DFT results

We ran r2SCAN+rVV10 on layered hexagonal (held flat) GaN with Li on 12.5% of the cation sites and Ta on 12.5% of the cation sites (stress-free, one quasi-random Ga36Li6Ta6N48 cell) and found that its effective coordination number of nitrogen is 3.8 and its mean N bond length is 1.968 angstrom.